Within r2SCAN on r2SCAN+rVV10 geometries, a C atom (in C6H10; bonded to 2 C, and to O of the surface) of reacted 3-hexyne (inserted into a surface Si-O bond) on dried a-SiO2 with strained, exposed Si atoms and 1.4 free OH groups per nm² (areal coverage of 0.69 per square nanometer) (remark: one small patch, and a learned potential made the glass; the surface is metastable, as it has a lower form; other products may be lower) is found to have a Bader atomic charge q(C) in the electronic ground state of 0.39 e, an atoms-in-molecules (AIM) charge on C with the core vacancy present and its charge counted of -0.59 e and a Bader electrons gained by the adsorbate upon core-hole creation (overestimates the charge transfer) of 0.63.